Calculated properties

When an In atom (bonded to 5 O at 2.06 to 2.26 Å) in a-InGaZnO$_{4}$ at a low density of 5.24 g/cm³ (pristine structure from quench run 1) is calculated with LAK on r2SCAN geometries (remark: such values missed their lab check, which had only other elements; a learned potential made the glass), the quadrupole coupling C_Q of ¹¹⁵In is 256 MHz.

We ran HSE06 ΔSCF on r2SCAN+rVV10 geometries on a C atom (in C6H20HfN3O3Sn; bonded to 3 H and N; C-N 1.47 Å; one of 2 alike) of the adsorbed product of the step Sn-O-H* + Hf(NMe2)4 → Sn-O-Hf(NMe2)3* + HNMe2 (earlier: SnCl4 binds at O-H and loses Cl as HCl, then H2O replaces the grafted group's Cl with OH, releasing HCl (three times)) on α-cristobalite SiO$_{2}$ (101) with silanol number α$_{OH}$ = 4.9 nm⁻² (single silanols) (at a coverage of 0.61/nm²) (remark: not checked against measurements; the product may have lower forms) and found that its core-level C 1s binding-energy shift (relative to C bonded to 3 H and N in gaseous Hf(NMe2)4) is 0.66 eV.